We ran transition-state theory on r²SCAN+rVV10 on the etch step (*N)SiF3 + HF(g) + HF(g) → *NH + HF(g) + SiF4(g) (HF breaking the last Si-N back bond, with a second HF as the proton's relay; once the site has reacted with 2 HF) on β-Si3N4(0001) surface with 6.0 F atoms and 6.0 NH groups per nm² (1.50 nm² cell) (remark: this method missed its lab check on barriers) and found that its log10 of the rate constant of crossing the barrier in s⁻¹ (from the adsorbed state, 25 °C) is -7.9, its log10 of the rate constant of crossing the barrier in s⁻¹ (from the adsorbed state, 250 °C) is 0.0 and its log10 of the rate constant of crossing the barrier in s⁻¹ (from the adsorbed state, 600 °C) is 4.2.
When the O_N-Ti_Al associate in w-aluminum nitride (in its lowest form at each charge) is calculated with DD-r²SCAN (remark: not checked against measurements), the lowest principal value of the elastic dipole (positive if it expands the crystal) (charge 0) is 3.0 eV, the middle principal value of the elastic dipole (positive if it expands the crystal) (charge 0) is 9.1 eV and the highest principal value of the elastic dipole (positive if it expands the crystal) (charge 0) is 12.3 eV.
When a Zn atom (bonded to 4 O; 3.65 Å from the defect) at an O vacancy with one H 2.4 Å away (charge -1; as H on metal; the missing O was bonded to 2 Ga and 1 Zn; the metals nearest to the vacant site are Zn at 1.4 Å, Ga at 1.4 Å, Ga at 2.0 Å, Zn at 3.4 Å and Zn at 3.7 Å) in a-InGaZnO4 model prepared by cooling at 3 K/ps is calculated with DFT (r2SCAN) (remark: not checked against measurements; a learned potential made the glass; it may ionize in a larger cell; metals trap two of the electrons, and in HSE06 such forms are almost never as stable as charge +1; without the cell's charged background, about 0.2 eV higher per unit of positive charge; with the core hole its sign may differ), the initial-state Zn 1s binding-energy shift (relative to its element's mean in the defect-free film) is 0.16 eV and the initial-state Zn 1s binding-energy shift (relative to the same atom without the defect) is 0.17 eV.
When CH3CCH/NiAl(100) (Al-terminated) is calculated with r²SCAN+rVV10//rev-vdW-DF2 (remark: the same calculation in rev-vdW-DF2 missed its lab check), the adsorption energy (negative if bound) is -2.96 eV and the formation energy (against CH4(g) and H2(g)) is 2.35 eV.
When the etch step *Al + *OH + HF(g) + H2O(g) → *Al-F + H2O(g) + H2O(g) (HF turning OH into H2O, with H2O as the proton's relay) on hydroxylated (0001) surface of α-Al2O3 with a bridging OH density of 15.3 nm⁻² (1.37 nm² cell) is calculated with RPBE//r²SCAN+rVV10 (remark: not checked against measurements; a lower path may exist; a surface atom is also pulled from its site), the activation barrier (from the adsorbed state) is 1.86 eV, the transition-state energy (relative to the separated reactants) is 1.14 eV and the reverse barrier (from the adsorbed products) is 0.71 eV.
When the band of the C-C stretch of CH bonded to two C and Hf (the lower in wavenumber of 2 such; 2 modes per cell) at the reacting site after the step O-Hf(C5H5)2Cl* + H2O → O-Hf(C5H5)2(OH)* + HCl (earlier: HfCp2Cl2 binds at O-H and loses Cl as HCl) on α-cristobalite SiO2(101) surface with 4.9 single silanol groups per nm² (1.6 nm² cell) is calculated with rev-vdW-DF2 (remark: not checked against measurements; the product may have lower forms), the infrared intensity (per cell, field normal to the surface) is 3.2 km/mol.
We ran ωB97M-V/SMD//B3LYP-D4 on the aqueous oxidation of the Ge-Ge bond of GeH3-GeH3 (a cluster model of germanium) by peracetic acid (3 further explicit waters, etchant at 1 mol/L, one-step oxidation) (remark: this method missed its lab check; probably too high, as this functional overestimates saddles with a long O-O bond) and found that its Gibbs energy of the transition state relative to the separated reactants (2 Ge-O bonds form, Ge-Ge breaks, O-O breaks and H transfer, 25 °C) is 153.6 kJ/mol.
When AlAs (F-43m) with C on 6.25% of the As sites (1.4×10²¹ cm⁻³) (periodic array of neutral dopants, at the undoped r2SCAN lattice, no spin-orbit coupling) is calculated with DFT (r2SCAN) (remark: not checked against measurements), the Fermi level below the valence band edge is 0.201 eV and the Fermi level below the conduction band edge is 1.912 eV.
We ran hybrid DFT (HSE06) on the O_i-O_i associate in o-hafnium oxide (Pca21) (charge +1, spin 1/2, about C1 symmetry, nucleus: O with 3 Hf at 2.04 to 2.18 Å, 2.44 Å from the atom with the most spin) (remark: this charge is never the stable one; the electron may be partly the host's own) and found that its principal ¹⁷O hyperfine value (smallest in size) is 2.54 MHz, its principal ¹⁷O hyperfine value (middle in size) is 2.88 MHz, its principal ¹⁷O hyperfine value (largest in size) is -24.1 MHz and its core-polarization part of the isotropic ¹⁷O hyperfine coupling is 7.30 MHz.
When the band of the symmetric C-H stretch of CH3 bonded to N (2 modes per cell) at the reacting site after the step SiMe3(NMe2) → SiMe3* + NMe2* on pristine GaAs(110) (1.4 nm² cell) is calculated with DFT (PBEsol) (remark: the product may have lower forms), the harmonic wavenumber (intensity-weighted mean) is 2838 cm-1.
When a Ga atom (bonded to 5 O; 3.04 Å from the defect) at interstitial H (charge -1; as a hydroxyl; nearest metals Ga at 2.4 Å, Zn at 2.7 Å, Ga at 2.8 Å, Ga at 3.0 Å and Ga at 3.0 Å) in amorphous Ga-Zn oxide (Ga:Zn = 2:1) is calculated with DFT (r2SCAN) (remark: not checked against measurements; a learned potential made the glass; metals trap two of the electrons; without the cell's charged background, about 0.2 eV higher per unit of positive charge; with the core hole its sign may differ), the initial-state Ga 1s binding-energy shift (relative to its element's mean in the defect-free film) is -0.03 eV and the initial-state Ga 1s binding-energy shift (relative to the same atom without the defect) is -0.01 eV.
When O at an interstitial site near the interface between (11-20)-oriented 4H-SiC and its SiO2 overlayer (0.6 Å into the amorphous SiO2 from interface 1, bonded to 2 Si at charge +2, bonded to 2 Si at charge -2) is calculated with HISS (remark: one site in one model; the defect moves or rebonds away from this site; the same calculation in HSE06 missed its lab check), the transition level above valence band of 4H-SiC (+2/0) is 1.29 eV.
When the Ca_Ga-V_O associate in β-gallium oxide (C2/m) (on the O site with 3 Ga neighbours at a mean 1.91 Å and the Ga site with 6 O neighbours at a mean 2.00 Å, net spin 1 μB at charge +2 and 0 μB at charge +1, in a metastable form at charge +2) is calculated with hybrid DFT (HSE06) (remark: such values missed their lab check), the effective phonon energy (charge +2, along the +2/+1 configuration coordinate) is 28 meV, the relaxation energy (charge +1, from the geometry of charge +2) is 1.31 eV, the Huang Rhys factor (charge +1, from the geometry of charge +2) is 33, the effective phonon energy (charge +1, along the +2/+1 configuration coordinate) is 34 meV and the emission width at 0 K (electron capture at charge +2) is 0.56 eV.
When the etch step (*Si)3Si(OH) + HF(g) + H2O(g) → (*Si)2SiF(OH) + *SiH + H2O(g) (HF breaking the Si-Si back bond, with H2O as the proton's relay) on fully OH-capped Si(111) (1:1 ratio of OH to top-layer Si) (1.15 nm² cell) is calculated with transition-state theory on RPBE//r²SCAN+rVV10 (remark: r2SCAN+rVV10 missed its lab check on barriers; a higher saddle may lie on the way), the log10 of the rate constant of crossing the barrier in s⁻¹ (from the adsorbed state, 25 °C) is -24.2, the log10 of the rate constant of crossing the barrier in s⁻¹ (from the adsorbed state, 250 °C) is -8.3 and the log10 of the rate constant of crossing the barrier in s⁻¹ (from the adsorbed state, 600 °C) is 0.2.
We ran HSE06//r²SCAN+rVV10 on a single Cl adatom on monolayer 1T-SnS2 (remark: the same calculation in r2SCAN+rVV10 missed its lab check on barriers) and found that its hopping diffusion barrier in the easiest direction is 0.446 eV.
When 4H-SiC (space group P6₃mc) with 0.781% of the C atoms replaced by In (3.8×10²⁰ cm⁻³) (periodic array of neutral dopants, site beside 4 Si (hexagonal), at the undoped r2SCAN lattice, site symmetry 3m, no spin-orbit coupling) is calculated with TASK on r²SCAN geometries (remark: not checked against measurements; another form is close in energy, and other methods may prefer it), the computed mean energy of the second-lowest minority-spin impurity band in the gap (above the valence band edge) is 1.78 eV, the computed bottom of the second-lowest minority-spin impurity band in the gap (above the valence band edge) is 1.59 eV, the computed top of the second-lowest minority-spin impurity band in the gap (above the valence band edge) is 2.01 eV, the filling of the second-lowest minority-spin impurity band in the gap is 50 %, the share on In of the second-lowest minority-spin impurity band in the gap is 33 % and the share on In's neighbors of the second-lowest minority-spin impurity band in the gap is 26 %.
We ran DFT (r2SCAN) on an In atom (bonded to 6 O; 3.72 Å from the defect) at an O vacancy holding two H (charge +2; as one H on metal and a hydroxyl; the missing O was bonded to 2 Ga and 1 Zn; nearest metals Ga at 1.8 Å, Zn at 1.9 Å, Ga at 2.8 Å, Ga at 3.2 Å and In at 3.5 Å) in amorphous 10:1:1 indium-gallium-zinc oxide (remark: such values missed their lab check, which had only other elements; a learned potential made the glass) and found that its quadrupole coupling C_Q of ¹¹⁵In is 182 MHz and its field-gradient asymmetry η is 0.45.
When acetylacetone (enol) adsorbed on fluorinated bixbyite Y2O3(111), with 9.3 F per nm² (coverage 0.52 per nm², intact) is calculated with HSE06-D3//r²SCAN+rVV10 (remark: not checked against measurements; one of several forms of this termination; at best metastable, as a reacted form is lower in r2SCAN+rVV10), the adsorption energy (negative if bound) is -1.37 eV.
When an O atom (bonded to 2 In and 1 Zn; to 3 In without the defect; 2.48 Å from the defect) at an O vacancy (charge +2; the missing O was bonded to 2 In and 2 Zn; nearest metals Zn at 2.0 Å, In at 2.2 Å, Zn at 2.3 Å, In at 2.4 Å and In at 3.6 Å) in amorphous indium zinc oxide with an atomic In:Zn ratio of 2:1 is calculated with DFT (r2SCAN) (remark: not checked against measurements; a learned potential made the glass; includes a lasting rearrangement of the glass; without the cell's charged background, about 0.2 eV higher per unit of positive charge; with the core hole its sign may differ), the initial-state O 1s binding-energy shift (relative to its element's mean in the defect-free film) is -0.24 eV and the initial-state O 1s binding-energy shift (relative to the same atom without the defect) is -0.45 eV.
When a Ga atom (bonded to 4 O at 1.83 to 1.92 Å) in amorphous In-Ga-Zn oxide (In:Ga:Zn = 3:2:1) (defect-free, quenched sample 5) is calculated with DFT (r2SCAN) (remark: such values missed their lab check; a learned potential made the glass), the quadrupole coupling C_Q of ⁷¹Ga is 16.6 MHz and the field-gradient asymmetry η is 0.54.
We ran HSE06 on r²SCAN geometries on an O atom (bonded to 1 In and 3 Zn at 1.94 to 2.20 Å) in amorphous indium zinc oxide with an atomic In:Zn ratio of 1:3 (defect-free, quenched sample 5) (remark: such values missed their lab check; a learned potential made the glass) and found that its quadrupole coupling C_Q of ¹⁷O is 2.49 MHz.
We ran DD-RSH-CAM on Pd_Zn in ordered ZnSe0.25S0.75 (P-43m) (an ordered alloy) and found that its distance from the Pd atom to its nearest neighbour, S (charge +1) is 2.35 Å, its displacement of the Pd atom from the lattice site (charge +1) is 0.03 Å, its distance from the Pd atom to its nearest neighbour, S (charge 0) is 2.38 Å, its displacement of the Pd atom from the lattice site (charge 0) is 0.25 Å, its distance from the Pd atom to its nearest neighbour, S (charge -1) is 2.35 Å and its displacement of the Pd atom from the lattice site (charge -1) is 0.41 Å.
We ran HSE06 ΔSCF on an O atom (bonded to 2 Si at 1.60 to 1.64 Å with an angle of 142°; 2.7 Å from the defect's centre; 1.7 Å into the Si from the interface) at interstitial O (charge 0; 0.1 Å into the Si from the interface) in a stack of SiO2-covered Si(001) strained by 1.5% in biaxial compression (remark: atoms' shifts narrowly missed their lab check; one small model of the interface; includes this model's interface dipole) and found that its core-level O 1s binding-energy shift (relative to the mean line inside the amorphous SiO2 without the defect) is -1.32 eV.
We ran DFT (r2SCAN) on a Zn atom (bonded to 4 O; 3.51 Å from the defect) at an O vacancy (charge 0; the missing O was bonded to 2 In and 2 Zn; nearest metals Zn at 1.6 Å, In at 1.9 Å, In at 2.4 Å, Zn at 2.6 Å and Ga at 3.3 Å) in amorphous In-Ga-Zn oxide (In:Ga:Zn = 1:1:2) (remark: not checked against measurements; a learned potential made the glass; with the core hole its sign may differ) and found that its initial-state Zn 1s binding-energy shift (relative to its element's mean in the defect-free film) is -0.54 eV and its initial-state Zn 1s binding-energy shift (relative to the same atom without the defect) is 0.01 eV.